When Ag4BC [P4/mmm] is calculated with DFT (LDA) (remark: doubtful: it includes the strain energy of another functional's geometry), the E_mix (ref. Ag2B and Ag2C, both Fm-3m) is -4.510 meV/atom.